Computed values

At the r2SCAN meta-GGA level, a Zn atom (bonded to 3 O; 1.88 Å from the defect) at an O vacancy (charge +2; the missing O was bonded to 4 Zn; nearest metals Zn at 1.5 Å, Zn at 1.9 Å, Zn at 2.8 Å, Zn at 2.9 Å and Zn at 3.0 Å) in amorphous In-Zn oxide (In:Zn = 1:3) (remark: not checked against measurements; a learned potential made the glass; includes a lasting rearrangement of the glass; without the cell's charged background, about 0.2 eV higher per unit of positive charge; with the core hole its sign may differ) shows an initial-state Zn 1s binding-energy shift (relative to its element's mean in the defect-free film) of 1.06 eV and an initial-state Zn 1s binding-energy shift (relative to the same atom without the defect) of 0.24 eV.